Computed values

A Ga atom (bonded to 6 O at 1.88 to 2.26 Å) in amorphous InGaZnO$_{4}$ cooled from the melt at 3 K/ps (defect-free, quenched sample 8) was studied in r²SCAN with semicore states (remark: such values missed their lab check; a learned potential made the glass), where its ⁷¹Ga C_Q equals -12.7 MHz.
Within ωB97M-V//ωB97X-D3(BJ), gaseous Mg(SiH3)Cl (name: chloro(silyl)magnesium) (remark: not checked against measurements) is found to have an IE_v of 9.76 eV, an adiabatic ionization energy (AIE) of 9.07 eV, an EA_v of 0.11 eV, an adiabatic electron affinity (EA_a) of 0.75 eV and a VDE of the anion of 1.38 eV.